Calculated properties

adsorbate-free NiAl(110), ordered monolayer of the thiol C6H6S (R-SH → RS* + ½ H2, R = phenyl), 3.46 molecules/nm², 2 per cell; rev-vdW-DF2 (remark: this kind of calculation missed its lab check; such tilts were far too large); tail tilt ⟨θ⟩ from the surface normal: 42.5 °